{"compound": "gaseous ZrCl3(hmds)", "system": "name: (bis(trimethylsilyl)amido)trichlorozirconium", "method": "ωB97M-V//ωB97X-D3(BJ)", "E(cation, optimized) − E(cation, neutral geometry) [eV]": -0.62, "anion relaxation energy (E_relaxed − E_neutral geometry) [eV]": -0.70}
{"compound": "gaseous MgCpPh", "system": "name: (cyclopentadienyl)(phenyl)magnesium", "method": "ωB97M-V//ωB97X-D3(BJ)", "E(cation, optimized) − E(cation, neutral geometry) [eV]": -0.75}
{"compound": "gaseous BCl2(hmds)", "system": "name: (bis(trimethylsilyl)amino)dichloroborane", "method": "ωB97M-V//ωB97X-D3(BJ)", "E(cation, optimized) − E(cation, neutral geometry) [eV]": -0.79}
{"compound": "gaseous Sc(allyl)3", "system": "name: tris(allyl)scandium", "method": "ωB97M-V//ωB97X-D3(BJ)", "E(cation, optimized) − E(cation, neutral geometry) [eV]": -0.45}
{"compound": "gaseous Fe(NO)2", "system": "name: dinitrosyliron", "method": "ωB97M-V//ωB97X-D3(BJ)", "remark": "spin-contaminated", "E(cation, optimized) − E(cation, neutral geometry) [eV]": -0.47, "anion relaxation energy (E_relaxed − E_neutral geometry) [eV]": -0.05}
{"compound": "gaseous P(NH2)(NHtBu)2", "system": "name: aminobis(tert-butylamino)phosphine", "method": "ωB97M-V//ωB97X-D3(BJ)", "E(cation, optimized) − E(cation, neutral geometry) [eV]": -1.06}
{"compound": "gaseous CrO2(NEtMe)2", "system": "name: bis(ethylmethylamido)dioxochromium", "method": "ωB97M-V//ωB97X-D3(BJ)", "remark": "spin-contaminated", "E(cation, optimized) − E(cation, neutral geometry) [eV]": -0.33}